ZnSnP2 (110)/AlP (110) heterojunction by r2SCAN+rVV10 (remark: not checked against measurements) → valence band offset of the film with respect to the substrate 0.72 eV, conduction band offset of the film with respect to the substrate 0.13 eV